Computed values

According to revTPSS, intermetallic La2Au (space group R-3m, no. 166) (constrained to the La2Rh lattice) has a near-Fermi-level density of states (DOS, window half-width ≈ 0.2 eV) of 1.213 states/eV per atom and an average Fermi velocity of 3.192 10⁵ m/s.
According to PBEsol, cinnabar-type HgSe (space group P3221, no. 154) has a density ρ of 9.170 g/cc, an average nearest-neighbor distance ⟨d_NN⟩ of 2.538 Å, a lattice parameter a of 4.258 Å, a unit-cell edge length c of 9.672 Å and an avg. NN distance at the Se site (2 neighbors) of 2.538 Å. As measured, HgSe (cubic, F-43m) has a density of 8.21 g/cm³ (298 K).
According to r²SCAN, SrMg2PAs (space group Cm, no. 8) has an average volume per atom of 24 Å^3/atom.
According to optB86b-vdW, In2AlP2As (space group Cm, no. 8) (under 2 GPa) has a calculated band gap E_g of 0.9 eV.
According to r²SCAN, KMnF2Cl2 (space group P4/mmm, no. 123) has an E_form of -2.3 eV/atom.
At the PBEsol level, intermetallic BaCd5 (space group P6/mmm, no. 191) (constrained to the BaAg5 lattice) shows a calculated band gap E_g of 0.0 eV.
According to PBEsol, the mercury lead sulfide HgPbS (space group P3m1, no. 156) (remark: without LO-TO splitting) has a maximum zone-center phonon frequency (no LO-TO splitting) of 163 cm-1.
According to TASK, Sr2ScSbO6 (space group I4/m, no. 87) has a calculated band gap E_g of 4.9 eV.